compound	system	functional	remark	mean energy of the W d level in the conduction band (above the valence band edge) [eV]	bottom of the W d level in the conduction band (above the valence band edge) [eV]	top of the W d level in the conduction band (above the valence band edge) [eV]	filling of the W d level in the conduction band [%]	share on W of the W d level in the conduction band [%]
tungsten-doped c-SrTiO3 (Pm-3m) (W on 12.5% of Ti sites, 2.1×10²¹ W atoms per cm³)	periodic dopants in charge state q = 0, undoped lattice parameters from r2SCAN, w/o SOC	r²SCAN	not checked against measurements	3.10	2.69	3.52	22	38